Computed values

- MgZnO2 (Pmc21): hybrid DFT (HSE06) net magnetic moment μ 0.00 μ_B/atom
- Y2FeGaO6 (P21/c): r2SCAN+U net magnetic moment μ 0.00 μ_B/atom
- NdIr3B2 (P6/mmm): DFT (r2SCAN) (remark: 4f moments left out) net magnetic moment μ 0.00 μ_B/atom
- NaGaW2O8 (C2/c): r2SCAN+U net magnetic moment μ 0.00 μ_B/atom
- beta-lead(II) oxide (Pbcm): HSE06+D3 net magnetic moment μ 0.00 μ_B/atom
- L12-ordered CuAu3: DFT (r2SCAN) net magnetic moment μ 0.00 μ_B/atom
- Th3In2C (P4132): DFT (r2SCAN) net magnetic moment μ 0.00 μ_B/atom
- Sr2TiO(AsO4)2 (P21/c): hybrid DFT (HSE06) net magnetic moment μ 0.00 μ_B/atom
- HfSnO4 (P2/c): r2SCANh net magnetic moment μ 0.00 μ_B/atom
- ErCrO4 (I41/a): r2SCAN+U (remark: 4f moments left out; the magnetic order is undecided) net magnetic moment μ 0.00 μ_B/atom
- Y3Rh2Au3 (P4/mmm): DFT (r2SCAN) net magnetic moment μ 0.00 μ_B/atom
- CsHoTe2 (P63/mmc): r2SCAN+rVV10 (remark: 4f moments left out) net magnetic moment μ 0.00 μ_B/atom
- Co2VAl (Fm-3m): DFT (r2SCAN) net magnetic moment μ 0.50 μ_B/atom; vs measured: saturation moment per atom = 0.46 μB (L2_1)
- LaPdSi2 (Cmcm): DFT (r2SCAN) net magnetic moment μ 0.00 μ_B/atom
- Ba3CaNb2O9 (barium calcium niobate) (P-3m1): r2SCANh net magnetic moment μ 0.00 μ_B/atom
- HgCd2S3 (Cc): DFT (r2SCAN) net magnetic moment μ 0.00 μ_B/atom
- Zn2SiO4 (I-42d): r2SCANh net magnetic moment μ 0.00 μ_B/atom
- CaPbTe2 (R-3m): r2SCAN+rVV10 net magnetic moment μ 0.00 μ_B/atom
- SmZnPO (R-3m): DFT (r2SCAN) (remark: 4f moments left out) net magnetic moment μ 0.00 μ_B/atom
- Sr2CoSbO6 (C2/m): r2SCAN+U+rVV10 net magnetic moment μ 0.00 μ_B/atom
- LaRuGe (P4/nmm): DFT (r2SCAN) net magnetic moment μ 0.00 μ_B/atom
- BaCr2O4 (Pmmn): r2SCAN+U net magnetic moment μ 0.00 μ_B/atom
- Zn2Si2AsP3 (C2): HSEsol net magnetic moment μ 0.00 μ_B/atom
- olivine cadmium orthogermanate: r2SCAN+rVV10 net magnetic moment μ 0.00 μ_B/atom